DFT-r2SCAN gives NiPd5Al6 [Immm] (remark: metallic, and in good metals electrons carry most of the heat) a Pugh's ratio B/G of 2.71, a speed of longitudinal sound waves of 5.82 km s⁻¹, a shear-wave speed c<sub>s</sub> of 2.89 km s⁻¹, a v<sub>m</sub> of 3.25 km s⁻¹, a characteristic Debye temperature Θ of 403 K and a theoretical minimum κ<sub>L</sub> of 1.1 W m⁻¹ K⁻¹.
DFT-r2SCAN gives hexagonal intermetallic ZrPtGa [P-62m, No. 189] (remark: metallic, and in good metals electrons carry most of the heat) a Pugh's ratio B/G of 2.22, a speed of longitudinal sound waves of 4.93 km s⁻¹, a shear-wave speed c<sub>s</sub> of 2.62 km s⁻¹, a v<sub>m</sub> of 2.92 km s⁻¹, a characteristic Debye temperature Θ of 335 K and a theoretical minimum κ<sub>L</sub> of 0.84 W m⁻¹ K⁻¹.
r2SCAN+U gives La2MnTiO6 [P21/c] a Pugh's ratio B/G of 2.21, a speed of longitudinal sound waves of 6.42 km s⁻¹, a shear-wave speed c<sub>s</sub> of 3.41 km s⁻¹, a v<sub>m</sub> of 3.81 km s⁻¹, a characteristic Debye temperature Θ of 485 K and a theoretical minimum κ<sub>L</sub> of 1.3 W m⁻¹ K⁻¹.
DFT-r2SCAN predicts that Nb2AlSb3 [P-4m2] (remark: metallic, and in good metals electrons carry most of the heat) has a Pugh's ratio B/G of 1.44, a speed of longitudinal sound waves of 5.49 km s⁻¹, a shear-wave speed c<sub>s</sub> of 3.30 km s⁻¹, a v<sub>m</sub> of 3.65 km s⁻¹, a characteristic Debye temperature Θ of 397 K and a theoretical minimum κ<sub>L</sub> of 0.90 W m⁻¹ K⁻¹.
DFT-r2SCAN predicts that monoclinic intermetallic Sr<sub>2</sub>Al [C2/m, No. 12] (remark: metallic, and in good metals electrons carry most of the heat) has a Pugh's ratio B/G of 1.64, a speed of longitudinal sound waves of 3.61 km s⁻¹, a shear-wave speed c<sub>s</sub> of 2.10 km s⁻¹, a v<sub>m</sub> of 2.33 km s⁻¹, a characteristic Debye temperature Θ of 199 K and a theoretical minimum κ<sub>L</sub> of 0.36 W m⁻¹ K⁻¹.
DFT-r2SCAN gives monoclinic intermetallic Sr<sub>4</sub>Ca<sub>3</sub>Au<sub>2</sub> [C2/m, No. 12] (remark: metallic, and in good metals electrons carry most of the heat) a Pugh's ratio B/G of 2.27, a speed of longitudinal sound waves of 2.84 km s⁻¹, a shear-wave speed c<sub>s</sub> of 1.50 km s⁻¹, a v<sub>m</sub> of 1.67 km s⁻¹, a characteristic Debye temperature Θ of 146 K and a theoretical minimum κ<sub>L</sub> of 0.28 W m⁻¹ K⁻¹.
DFT-r2SCAN predicts that triclinic RbAlAs<sub>2</sub>O<sub>7</sub> [P-1, No. 2] has a Pugh's ratio B/G of 1.35, a speed of longitudinal sound waves of 5.45 km s⁻¹, a shear-wave speed c<sub>s</sub> of 3.33 km s⁻¹, a v<sub>m</sub> of 3.67 km s⁻¹, a characteristic Debye temperature Θ of 455 K and a theoretical minimum κ<sub>L</sub> of 1.2 W m⁻¹ K⁻¹.
DFT-r2SCAN gives Cu2ZrSe3 [C2/m] a Pugh's ratio B/G of 2.15, a speed of longitudinal sound waves of 3.76 km s⁻¹, a shear-wave speed c<sub>s</sub> of 2.02 km s⁻¹, a v<sub>m</sub> of 2.25 km s⁻¹, a characteristic Debye temperature Θ of 242 K and a theoretical minimum κ<sub>L</sub> of 0.57 W m⁻¹ K⁻¹.